1. β-Sn, +2.4% equibiaxial strain in (100): PBEsol calculated band gap 0.0 eV [experiment: unstrained Sn (I41/amd): band gap 0 eV (a metal, no gap)]
2. cubic Ba2TlTaO6 in Fm-3m, lattice parameters set to Ra2TlTaO6 values: HSE06 calculated band gap 3.8 eV
3. monoclinic As2Se3 in C2/m, [100] axis strained uniaxially by -3%: r2SCAN+D3(BJ) calculated band gap 0.7 eV [experiment: unstrained As2Se3 (amorphous): optical gap 1.76 eV (298 K, Tauc gap)]
4. triclinic Lu3ScS8 in P1: DSH calculated band gap 3.1 eV
5. Ga2O3 in R3m: HSE06 calculated band gap 3.8 eV [experiment: Ga2O3 (C2/m): band gap 4.9 eV (bulk)]
6. monoclinic ZnHg3TeSe3 in Cm: HSE06 calculated band gap 0.4 eV
7. tetragonal Sr4PbSe5 in I4/m: DSH calculated band gap 3.0 eV
8. monoclinic Ga2Te3 in C2/m: rVV10 calculated band gap 0.0 eV [experiment: Ga2Te3 (defect zincblende, F-43m): band gap 1.35 eV]